DFT-r2SCAN gives Pca2₁ HfO<sub>2</sub> with 6.25% Ta on cation sites and 3.12% N on anion sites (stress-free, one quasi-random Hf30Ta2O62N2 cell) a direction-averaged clamped-strain static permittivity of 22.6, a κ along the long axis a (static, fixed strain) of 19.7, a constant-strain static dielectric constant, b-axis component of 24.5 and a static dielectric constant parallel to the polarization axis c at constant strain of 23.7.
HSE06-D3(BJ)//r2SCAN+rVV10 predicts that the ligand transfer O* + Hhfac → O-H* + hfac*, which hands hfac to a top Zn atom (originally bonded to 3 O) on wurtzite-type ZnO(10-10), clean surface (1.34 nm² cell) (remark: not checked against measurements; a higher saddle may lie on the way; a lower path may exist; the saddle covers only a later part of the step; the saddle may be that of another motion) has a forward activation energy, relative to the initial state (IS) of 0.07 eV, a TS energy relative to separated reactants of -2.17 eV and a highest overall barrier between any state and a later state on the energy profile of 0.07 eV.
DFT-r2SCAN gives substitutional P at the Ru site of the Σ5 (310)[001] symmetric tilt grain boundary in CsCl-type RuAl (substituting on the most open Ru site, one solute atom per 0.84 nm²) (remark: not checked against measurements) a segregation energy E<sub>seg</sub> (zero: solute substituting in bulk RuAl, negative: bound) of -2.39 eV.
PBEsol (partly with r2SCAN force constants) + T-matrix and Boltzmann transport predicts that Mg in an interstitial position in beta-silicon nitride (charge +2, no free-carrier scattering, 1e20 defects/cm³) (remark: the same calculation in r2SCAN missed its lab check on dopants that give free carriers; the defect's scattering is probably a little low; this method makes the pure crystal's conductivity far too high; rough, as an atom is too loosely held to be harmonic) has an average inverse phonon lifetime due to defects at 2 THz of 0.94 ns⁻¹, an average inverse phonon lifetime due to defects at 3 THz of 29 ns⁻¹, an average inverse phonon lifetime due to defects at 4 THz of 7.4 ns⁻¹, an average inverse phonon lifetime due to defects at 6 THz of 40 ns⁻¹, an average inverse phonon lifetime due to defects at 8 THz of 78 ns⁻¹ and an average inverse phonon lifetime due to defects at 12 THz of 43 ns⁻¹.
r2SCAN+rVV10 gives layered hexagonal (held flat) GaN with B on 4.17% of the cation sites (clamped to the wurtzite phase's (0001) plane at -3% biaxial strain, one quasi-random Ga46B2N48 cell) a crystal volume per cation-sublattice site of 23.92 Å^3, an axial ratio c/a of 1.935 and a mean in-plane stress (tensile positive) of -14.6 GPa.
ωB97M-V//ωB97X-D3(BJ) gives electron-impact ion-pair formation from gas-phase SbCl<sub>2</sub>(SH) yielding SbCl<sub>2</sub>⁺ and SH⁻ (remark: not checked against measurements) a thermochemical onset at 0 K of 8.62 eV.
a collision-limit estimate on CCSD(T)//PBE0-D3(BJ) predicts that the gas-phase reaction RhBr → Rh + Br (remark: not checked against measurements; spin-orbit coupling is treated only roughly; a ground state's spin is unsure; the program warned about an electronic state) has a log10 k<sub>∞</sub> (s⁻¹), upper bound, 200 °C of -23.1, a log10 k<sub>∞</sub> (s⁻¹), upper bound, 300 °C of -16.5 and a log10 k<sub>∞</sub> (s⁻¹), upper bound, 400 °C of -11.9.
RPBE ΔSCF on r2SCAN+rVV10 geometries predicts that a C atom (in C4H10Ga; bonded to 2 H, C and Ga) of reacted GaEt3 (split into C4H10Ga (on W) and C2H5 (on W)) on W(110) (clean surface) (coverage 0.88 per nm²) (remark: not checked against measurements; other products may be lower) has a core-level C 1s binding-energy shift (relative to C bonded to 2 H, C and Ga in gaseous GaEt3, after adding the adsorbate-free surface's work function) of -1.07 eV.
DFT-r2SCAN predicts that F on O's site in amorphous In-Ga-Zn oxide (In:Ga:Zn = 2:2:1) (at an O site originally bonded to Ga at 1.88 Å, Ga at 1.93 Å, In at 2.13 Å, Fermi level at the conduction band minimum, against ½F2 and ½O2) (remark: a learned potential made the glass; not checked against measurements; one site in one model; in a larger cell the conduction band may take its electrons) has an E<sub>f</sub> (q = -1) of 0.93 eV.
LAK ΔSCF on r2SCAN geometries predicts that an O atom (neighbours Ga at 1.92 Å (which has 3 O), Zn at 2.03 Å (4 O), In at 2.23 Å (5 O), In at 2.33 Å (5 O); 2.68 Å from the defect) at interstitial H (charge -1; as H on metal; nearest metals Ga at 1.6 Å, In at 2.2 Å, Zn at 3.5 Å, Zn at 3.8 Å and In at 4.0 Å) in low-density non-crystalline InGaZnO<sub>4</sub> (mass density 4.75 g/cm³) (remark: not checked against measurements; a learned potential made the glass; usually not the lowest form at this charge; without the cell's charged background, about 0.2 eV higher per unit of positive charge) has an O 1s core-level binding energy shift relative to the O average in the defect-free film of -0.03 eV.
rev-vdW-DF2 predicts that adsorbed N(CH<sub>3</sub>)<sub>2</sub> on the Si-terminated (112) surface of tetragonal MoSi<sub>2</sub> (1.24 nm² cell) (remark: the surface itself rearranges) has a WF at 5.6 per nm² of 3.39 eV, a Bader net charge per adsorbed species (mean) at 5.6/nm² of -0.75 e, a WF at 6.5 per nm² of 3.35 eV and a Bader net charge per adsorbed species (mean) at 6.5/nm² of -0.75 e.
r2SCAN-D4//ωB97X-D3(BJ) predicts that the gas-phase ion-pair formation e⁻ + NbCl5(NH3) → NbCl4(NH3)⁺ + Cl⁻ + e⁻ (remark: not checked against measurements) has a thermochemical onset at 0 K of 6.75 eV.